{"compound": "Q³ α-cristobalite SiO2(101) surface (4.9 SiOH nm⁻²)", "system": "band of the symmetric O-C stretch of CH bonded to two O (one mode per cell) at the reacting site after the step O-Ru(C5H5)* + HCOOH → O-Ru(O2CH)* + CpH (earlier: RuCp2 binds at O-H and loses Cp as CpH), 1.6 nm² cell", "method": "rev-vdW-DF2", "remark": "not checked against measurements; the product may have lower forms", "absolute IR intensity A per cell (E-field perpendicular to the surface) [km/mol]": 9.4}